hybrid DFT (HSE06) run on ferroelectric lithium niobate, Cl_{i} (remark: a lower state may be missing; the guest may have taken a host atom's site; the host's gap is unsure; this method missed its lab check) finished: transition level above valence band (+3/+1) = 2.03 eV, transition level below conduction band (+3/+1) = 3.20 eV, transition level above valence band (+1/-1) = 2.90 eV, transition level below conduction band (+1/-1) = 2.33 eV